Computed values

bare (100)-oriented Ge substrate with p(2×2)-ordered buckled dimers vs. an a-Al2O3 substrate with 7.2 surface OH groups/nm², initial uptake of SiH2Cl2 with no inhibitor, p_precursor = 10 Pa
functional: transition-state theory on optB88-vdW//r2SCAN+rVV10 (no better than guessing on published processes)
remark: r2SCAN+rVV10 missed its lab check on sticking probabilities; first steps on ideal surfaces, not a film's selectivity; one patch of a glass that a learned potential made; the limits are for a further step that takes 1 s or no time; the slab has a lower form; this approach missed its lab check on selectivity; uptake on Al2O3 may be too high
log10 relative uptake rate (bare Ge vs. Al2O3, 400 °C, lower limit): -6.2
log10 relative uptake rate (bare Ge vs. Al2O3, 500 °C, lower limit): -7.2
log10 relative uptake rate (bare Ge vs. Al2O3, 600 °C, lower limit): -7.8
upper bound on log₁₀[r_uptake(bare Ge)/r_uptake(Al2O3)] at T = 400 °C: -3.7
upper bound on log₁₀[r_uptake(bare Ge)/r_uptake(Al2O3)] at T = 500 °C: -3.5
upper bound on log₁₀[r_uptake(bare Ge)/r_uptake(Al2O3)] at T = 600 °C: -3.2